DFT results

Crystal; Space group; Case; Theory; Result
Mn3Sn; P63/mmc; (0001) surface, 8.6 Å film; PBE; "mean distance to the nearest neighbour 2.563 Å; distance between the film's outermost nuclei 7.072 Å; shortest distance between two atoms 2.464 Å"
MoRu3; P63/mmc; (0001) surface, 4.3 Å film; PBEsol; "mean distance to the nearest neighbour 2.502 Å; distance between the film's outermost nuclei 1.985 Å; shortest distance between two atoms 2.502 Å"
GeSb₂Se₄; R3m; sheet, 1 monolayer; rev-vdW-DF2; "mean distance to the nearest neighbour 2.777 Å; height between the outermost atoms 10.53 Å; lattice constant a 3.981 Å"
byströmite (MgSb₂O₆); -; (100) surface plane, film thickness 9.5 Å; r2SCAN; "mean distance to the nearest neighbour 1.959 Å; distance between the film's outermost nuclei 9.222 Å; shortest distance between two atoms 1.861 Å"
GeSb₂Te₄; R3m; sheet, 1 monolayer; rev-vdW-DF2; "mean distance to the nearest neighbour 2.980 Å; height between the outermost atoms 11.15 Å; lattice constant a 4.234 Å"
WTiC₂(11-20) surface; R-3m; film thickness 7.6 Å; PBEsol; "mean distance to the nearest neighbour 2.077 Å; distance between the film's outermost nuclei 6.180 Å; shortest distance between two atoms 2.004 Å"
CdI2-type FeBr₂; -; sheet, 4 monolayers; rev-vdW-DF2; "mean distance to the nearest neighbour 2.602 Å; height between the outermost atoms 21.73 Å; mean spacing of the layers 6.235 Å"
TaNbSb₂(010) surface; Imm2; film thickness 9.3 Å; PBEsol; "mean distance to the nearest neighbour 2.749 Å; distance between the film's outermost nuclei 7.826 Å; shortest distance between two atoms 2.603 Å"
zinc blende AlP(110) surface; F-43m; film thickness 13.6 Å; PBEsol; "mean distance to the nearest neighbour 2.347 Å; distance between the film's outermost nuclei 11.97 Å; shortest distance between two atoms 2.320 Å"
Ti4CN3; P4/mmm; (110) surface, 6.4 Å film; PBE; "mean distance to the nearest neighbour 2.067 Å; distance between the film's outermost nuclei 4.459 Å; shortest distance between two atoms 1.989 Å"
LaTe₂(100) surface; Pma2; film thickness 11.3 Å; PBEsol; "mean distance to the nearest neighbour 3.178 Å; distance between the film's outermost nuclei 9.587 Å; shortest distance between two atoms 3.140 Å"
K5AuSb2; R-3m; (10-10) surface, 6.9 Å film; PBE; "mean distance to the nearest neighbour 3.124 Å; distance between the film's outermost nuclei 8.414 Å; shortest distance between two atoms 2.585 Å"
TaNb₃; -; (110) film, t ≈ 12 Å, outermost Nb atoms replaced with Ag; PBEsol; "mean distance to the nearest neighbour 2.764 Å; height between the outermost atoms 9.234 Å; distance from a replaced site to the nearest atom of the rest of the film 2.813 Å"
Ru₂Pt₂NiAl₅(110) surface; P4mm; film thickness 6.5 Å; PBE; "mean distance to the nearest neighbour 2.536 Å; distance between the film's outermost nuclei 4.694 Å; shortest distance between two atoms 2.400 Å"
CuAu-type NiPt(110) surface; -; film thickness 5.7 Å; PBEsol; "mean distance to the nearest neighbour 2.561 Å; distance between the film's outermost nuclei 3.725 Å; shortest distance between two atoms 2.544 Å"
AlAs; -; (110) film, t ≈ 14 Å, outermost As atoms replaced with Sb; PBEsol; "mean distance to the nearest neighbour 2.466 Å; height between the outermost atoms 13.08 Å; distance from a replaced site to the nearest atom of the rest of the film 2.588 Å"
WC-type NbN(11-20) surface; -; film thickness 8.9 Å; PBE; "mean distance to the nearest neighbour 2.160 Å; distance between the film's outermost nuclei 7.217 Å; shortest distance between two atoms 2.059 Å"
anti-CdI2-type Ti₂O(10-10) surface; -; film thickness 15.3 Å; PBEsol; "mean distance to the nearest neighbour 2.072 Å; distance between the film's outermost nuclei 14.07 Å; shortest distance between two atoms 1.979 Å"
HgZnS₂(11-20) surface; R3m; film thickness 7.9 Å; PBEsol; "mean distance to the nearest neighbour 2.333 Å; distance between the film's outermost nuclei 6.686 Å; shortest distance between two atoms 2.261 Å"
β-Ga2O3; C2/m; (100) surface, 11.8 Å film; LDA; "mean distance to the nearest neighbour 1.851 Å; distance between the film's outermost nuclei 9.951 Å; shortest distance between two atoms 1.816 Å"
Mg₃Sn; -; (0001) film, t ≈ 10 Å, outermost Mg atoms replaced with Ag; PBEsol; "mean distance to the nearest neighbour 2.873 Å; height between the outermost atoms 7.510 Å; distance from a replaced site to the nearest atom of the rest of the film 2.830 Å"
CoNiSi₄(11-20) surface; R-3m; film thickness 7.5 Å; PBEsol; "mean distance to the nearest neighbour 2.298 Å; distance between the film's outermost nuclei 5.769 Å; shortest distance between two atoms 2.270 Å"
Mg₆SeTe₅(10-10) surface; P-3m1; film thickness 7.1 Å; PBEsol; "mean distance to the nearest neighbour 2.660 Å; distance between the film's outermost nuclei 6.091 Å; shortest distance between two atoms 2.456 Å"
hcp Au(0001) surface; -; film thickness 12.2 Å; PBE; "mean distance to the nearest neighbour 2.922 Å; distance between the film's outermost nuclei 9.804 Å; shortest distance between two atoms 2.922 Å"
PtCuAl₂(100) surface; P2₁; film thickness 4.7 Å; PBEsol; "mean distance to the nearest neighbour 2.460 Å; distance between the film's outermost nuclei 2.939 Å; shortest distance between two atoms 2.435 Å"
tetragonal WSi₂(001) surface; -; film thickness 11.7 Å; PBE; "mean distance to the nearest neighbour 2.574 Å; distance between the film's outermost nuclei 10.35 Å; shortest distance between two atoms 2.547 Å"
Bi₃SbSe₂Te₄(010) surface; Cm; film thickness 6.4 Å; PBEsol; "mean distance to the nearest neighbour 2.766 Å; distance between the film's outermost nuclei 6.162 Å; shortest distance between two atoms 2.538 Å"
InGaSe2; R3m; sheet, 4 layers; PBE+D3(BJ); "mean distance to the nearest neighbour 2.572 Å; height between the outermost atoms 29.56 Å; mean spacing of the layers 8.147 Å"
InAl₂Sb₃(11-20) surface; P3m1; film thickness 6.6 Å; LDA; "mean distance to the nearest neighbour 2.659 Å; distance between the film's outermost nuclei 5.158 Å; shortest distance between two atoms 2.621 Å"
In₄Sn(010) surface; C2/m; film thickness 7.1 Å; PBE; "mean distance to the nearest neighbour 3.231 Å; distance between the film's outermost nuclei 5.315 Å; shortest distance between two atoms 3.164 Å"
GaSb(110) surface; P4/mmm; film thickness 8.7 Å; PBE; "mean distance to the nearest neighbour 2.856 Å; distance between the film's outermost nuclei 5.832 Å; shortest distance between two atoms 2.842 Å"
CuAl2-type Ta₂Ni(101) surface; -; film thickness 3.8 Å; PBE; "mean distance to the nearest neighbour 2.519 Å; distance between the film's outermost nuclei 2.198 Å; shortest distance between two atoms 2.483 Å"